orthorhombic AuKS [Pnma] by DFT-r2SCAN → lowest zone-center optical phonon frequency (negative if imaginary) 20.25 cm⁻¹